## Zr6RuCdZn [P-6]
r2SCAN results
theoretical band gap: 0.00 eV

## MgSeO4 [Pnma]
r2SCAN results
theoretical band gap: 4.31 eV

## Cs2AgMoCl6 [R3]
r2SCAN+U+rVV10 results
theoretical band gap: 2.66 eV

## delafossite AgCoO2 [R-3m]
r2SCAN+rVV10 results
theoretical band gap: 1.06 eV

## Rb3CoF6 [C2/m], no spin
r2SCAN+U results
theoretical band gap: 3.93 eV

## DyAu6In [Pmmn]
PBE results
remark: 4f levels left out
theoretical band gap: 0.00 eV

## KMnO2 [P2_1/m]
r2SCANh results
theoretical band gap: 3.43 eV

## LiPO3 [C2/c]
DD-RSH-CAM results
theoretical band gap: 10.97 eV